Calculated properties

- a-InGaZnO (In:Ga:Zn = 4:1:1), In atom (with a share of the trapped electrons; neighbours O at 2.13, 2.21, 2.28 and 2.31 Å; nearest metal Ga at 2.60 Å; 1.92 Å from the defect) at an O vacancy with one H 3.2 Å away (charge -1; as H on metal; the missing O was bonded to 2 In, 1 Ga and 1 Zn; the metals nearest to the vacant site are Ga at 1.5 Å, In at 1.9 Å, In at 2.1 Å, Ga at 3.7 Å and In at 3.8 Å): LAK ΔSCF on r2SCAN geometries (remark: not checked against measurements; a learned potential made the glass; it may ionize in a larger cell; metals trap two of the electrons, and in HSE06 such forms are almost never as stable as charge +1; includes a lasting rearrangement of the glass; without the cell's charged background, about 0.2 eV higher per unit of positive charge) In 3d core-level binding energy shift relative to the In average in the defect-free film -0.18 eV
- a-In-Ga-O (cation ratio In:Ga = 2:1), In atom (neighbours O at 2.12, 2.17, 2.20, 2.23 and 2.48 Å; H at 1.83 Å; nearest metal In at 3.23 Å; 1.83 Å from the defect) at interstitial H (charge -1; as H on metal; nearest metals In at 1.8 Å, In at 2.0 Å, In at 3.0 Å, In at 3.4 Å and Ga at 3.5 Å): r2SCAN ΔSCF (remark: not checked against measurements; a learned potential made the glass; usually not the lowest form at this charge; includes a lasting rearrangement of the glass; without the cell's charged background, about 0.2 eV higher per unit of positive charge) In 3d core-level binding energy shift relative to the In average in the defect-free film 0.15 eV
- a-InGaZnO (In:Ga:Zn = 2:1:2), In atom (neighbours O at 2.16, 2.25, 2.31, 2.33 and 2.34 Å; H at 1.87 Å; nearest metal Zn at 2.88 Å; 1.87 Å from the defect) at an O vacancy holding one H (charge -1; as H on metal; the missing O was bonded to 1 In, 1 Ga and 1 Zn; nearest metals Ga at 1.8 Å, Zn at 1.9 Å, Zn at 2.5 Å, In at 2.7 Å and Ga at 3.6 Å): r2SCAN ΔSCF (remark: not checked against measurements; a learned potential made the glass; it may ionize in a larger cell; metals trap two of the electrons, and in HSE06 such forms are almost never as stable as charge +1; without the cell's charged background, about 0.2 eV higher per unit of positive charge) In 3d core-level binding energy shift relative to the In average in the defect-free film -0.05 eV
- a-InGaZnO (In:Ga:Zn = 2:1:3), In atom (neighbours O at 2.07, 2.14, 2.19 and 2.24 Å; H at 1.89 Å; nearest metal Zn at 2.99 Å; 1.89 Å from the defect) at an O vacancy holding two H (charge +2; as one H on metal and a hydroxyl; the missing O was bonded to 4 In; nearest metals In at 2.2 Å, In at 2.2 Å, In at 2.5 Å, Zn at 3.0 Å and In at 3.1 Å): LAK ΔSCF on r2SCAN geometries (remark: not checked against measurements; a learned potential made the glass; includes a lasting rearrangement of the glass; without the cell's charged background, about 0.2 eV higher per unit of positive charge) In 3d core-level binding energy shift relative to the In average in the defect-free film 0.14 eV
- a-In-Ga-O (cation ratio In:Ga = 3:1), In atom (with a share of the trapped electrons; neighbours O at 2.15, 2.19, 2.23, 2.25 and 2.51 Å; nearest metal Ga at 2.87 Å; 5.15 Å from the defect) at interstitial H (charge -1; as a hydroxyl; nearest metals In at 2.4 Å, In at 2.6 Å, In at 2.8 Å, In at 2.8 Å and In at 3.5 Å): HSE06 ΔSCF on r2SCAN geometries (remark: not checked against measurements; a learned potential made the glass; it may ionize in a larger cell; metals trap two of the electrons, and in HSE06 such forms are almost never as stable as charge +1; includes a lasting rearrangement of the glass; without the cell's charged background, about 0.2 eV higher per unit of positive charge) In 3d core-level binding energy shift relative to the In average in the defect-free film -0.70 eV